DFT results

free-standing (001) slab of polar orthorhombic (Pca21) Hf0.5Zr0.5O2 with 6 cation layers, polar axis c, Hf and Zr in alternate planes, at +3% biaxial strain, bare, faces named by its polarization as cut by PBEsol on r2SCAN+rVV10 geometries (remark: not checked against measurements) → energy of the corresponding bulk at the same strain with respect to unstrained monoclinic (P21/c) bulk 138.8 meV per cation
free-standing ZrO2(111) (cubic P-43m parent phase, thickness of 5 cation layers), at -6% biaxial strain, bare, held to its symmetry by PBEsol on r2SCAN+rVV10 geometries (remark: not checked against measurements) → energy of the corresponding bulk at the same strain with respect to unstrained monoclinic (P21/c) bulk 250.6 meV per cation
a free-standing (100) film of 6 cation layers cut from polar orthorhombic (Pca21) HfO2, polar axis c, at +1.5% biaxial strain, bare by LDA on r2SCAN+rVV10 geometries (remark: not checked against measurements) → energy of the corresponding bulk at the same strain with respect to unstrained monoclinic (P21/c) bulk 89.3 meV per cation